Simulation summary

Task: estimate the r2SCAN on HSE06 geometries result for O on N's site next to Si on B's site in h-BN (P63/mmc) (at the measured lattice, charge +1, spin 1/2, about Cs symmetry).
Answer: spin population summed over all B atoms 0.08 electrons, spin population summed over all N atoms 0.27 electrons, spin population summed over all O atoms 0.07 electrons and spin population summed over all Si atoms 0.58 electrons